r2SCAN predicts that Ru substituting for W at the (211) twin boundary in C11b WSi2 (one solute atom per 0.85 nm²) (remark: not checked against measurements) has an E_seg at the most stable segregation site, relative to a substitutional site in bulk WSi₂ (negative if bound) of -0.74 eV.